the (110) L21 InPt2Sc surface (11.5 Å slab) was studied in hybrid DFT (HSE06) (remark: doubtful), where its density of states within about 0.2 eV of the Fermi level equals 0.344 states/eV per atom. Within DFT (r2SCAN), the (11-20) trigonal AuInNi2Sb surface (P3m1) (6.3 Å slab) is found to have a density of states within about 0.2 eV of the Fermi level of 0.682 states/eV per atom. Within vdW-DF2, the (100) surface of Mo2Rh2Pt5 (C2/m) (16.5 Å film) is found to have a density of states within about 0.2 eV of the Fermi level of 0.957 states/eV per atom. Sc2ZnAl (P4/mmm) was studied in DFT (r2SCAN), where its density of states within about 0.2 eV of the Fermi level equals 0.565 states/eV per atom and its mean Fermi velocity equals 3.859 10⁵ m/s. Within DFT (r2SCAN), the (100) orthorhombic AsOY surface (Imm2) (7.8 Å slab) is found to have a density of states within about 0.2 eV of the Fermi level of 0.115 states/eV per atom. the (11-20) trigonal P2Pt2SrY surface (P-3m1) (8.2 Å slab) was studied in r2SCAN+SOC, where its density of states within about 0.2 eV of the Fermi level equals 0.548 states/eV per atom. Within DFT-PBEsol, the (11-20) rhombohedral Co3Ni3Pd2 surface (R3m) (3.8 Å slab) is found to have a density of states within about 0.2 eV of the Fermi level of 1.419 states/eV per atom and a largest spin moment on one atom of 1.979 μB. Within DFT-PBEsol, the (110) monoclinic Mo6Nb2W3 surface (C2/m) (8.8 Å slab) is found to have a density of states within about 0.2 eV of the Fermi level of 0.859 states/eV per atom. the (010) monoclinic Au3GaSn surface (P21/m) (4.2 Å slab) was studied in DFT (r2SCAN), where its density of states within about 0.2 eV of the Fermi level equals 0.358 states/eV per atom. Within DFT (r2SCAN), the (110) cubic CuGaHf2 surface (Fm-3m) (4.6 Å slab) is found to have a density of states within about 0.2 eV of the Fermi level of 1.281 states/eV per atom. the (001) tetragonal CaMg4Pd2 surface (P42/mnm) (11.0 Å slab) was studied in hybrid DFT (HSE06), where its density of states within about 0.2 eV of the Fermi level equals 0.408 states/eV per atom. the (100) orthorhombic Pd3Te2 surface (Cmcm) (5.8 Å slab) was studied in DFT (r2SCAN), where its density of states within about 0.2 eV of the Fermi level equals 0.450 states/eV per atom. A (110) thin film of ordered Zr0.5Ti0.5Pd (thickness t ≈ 13 Å (ordered-cell indices), Pt substitution at the outermost Pd sites) was studied in DFT-PBEsol, where its density of states within about 0.2 eV of the Fermi level equals 0.986 states/eV per atom. Within DFT-PBEsol, a (11-20) thin film of Co2NiSi3 (approximately 8 Å thick, {110} in cubic notation, with palladium replacing the outermost cobalt) is found to have a density of states within about 0.2 eV of the Fermi level of 0.425 states/eV per atom. A (010) thin film of Mo3V (roughly 9 Å in thickness, corresponding to a {110} face of the cubic parent) was studied in vdW-DF3-opt2 (remark: doubtful), where its density of states within about 0.2 eV of the Fermi level equals 0.784 states/eV per atom. Within rMGGAC, the (001) surface of VMo4 (C2/m) (5.3 Å film) is found to have a density of states within about 0.2 eV of the Fermi level of 0.906 states/eV per atom. tetragonal NbSc2Si2 (P4/mbm) was studied in DFT (r2SCAN), where its density of states within about 0.2 eV of the Fermi level equals 0.727 states/eV per atom. the (110) tetragonal Hf2NiZr surface (P4/mmm) (4.5 Å slab) was studied in DFT (r2SCAN), where its density of states within about 0.2 eV of the Fermi level equals 0.998 states/eV per atom. Within DFT (r2SCAN), the (11-20) trigonal NiPd surface (P3m1) (7.9 Å slab) is found to have a density of states within about 0.2 eV of the Fermi level of 0.888 states/eV per atom, a spin polarisation near the Fermi level of -56.24 % and a largest spin moment on one atom of 1.141 μB. Within HISS, the (10-10) trigonal Mo3Nb4V2 surface (P-3m1) (3.9 Å slab) is found to have a density of states within about 0.2 eV of the Fermi level of 0.920 states/eV per atom. Within hybrid DFT (HSE06), the (110) tetragonal Al5CoCuPt surface (P4mm) (6.0 Å slab) is found to have a density of states within about 0.2 eV of the Fermi level of 0.322 states/eV per atom, a spin polarisation near the Fermi level of -0.24 % and a largest spin moment on one atom of 1.613 μB. the (10-10) hexagonal AgCa2 surface (P-62m) (7.1 Å slab) was studied in DFT-PBEsol (remark: doubtful), where its density of states within about 0.2 eV of the Fermi level equals 0.907 states/eV per atom. A (100) thin film of AlY2Zn2 (around 10 Å in thickness, indices relative to the ordered structure's axes) was studied in DFT (r2SCAN), where its density of states within about 0.2 eV of the Fermi level equals 0.921 states/eV per atom. The (010) surface of Nb8Fe (Fmmm) (9.7 Å film) was studied in r2SCAN+rVV10, where its density of states within about 0.2 eV of the Fermi level equals 0.953 states/eV per atom.